monoclinic In₂Ga₄As₅N [Cm] / PET-OMat-S (machine-learned potential) (remark: doubtful: the cell and its end members may not have kept one structure) / mixing enthalpy with respect to Cmc21 InGa₂N₃ and Cmc21 InGa₂As₃ 119.3 meV/atom